First-principles data

We ran HSE06 on the (C_Al–Ge_Al) defect complex in corundum (Al₂O₃) (charge-state-specific ground-state geometry) (remark: the supercell may bias an open shell's anisotropy; not checked against measurements) and found that its formation energy relative to the unstrained crystal at -1.5% hydrostatic volume strain, charge +1, Fermi energy at the valence band edge is 7 meV, its formation energy relative to the unstrained crystal at +1.5% hydrostatic volume strain, charge +1, Fermi energy at the valence band edge is -13 meV, its formation energy at -2% (001) biaxial strain relative to the unstrained crystal, charge state +1, Fermi level at the valence band maximum is -227 meV, its strain-induced shift in formation energy for charge state q = +1 with E_F at the valence band maximum, uniaxial stress along [100], ε = -1% is -36 meV and its strain-induced shift in formation energy for charge state q = +1 with E_F at the valence band maximum, uniaxial stress along [100], ε = +1% is 70 meV.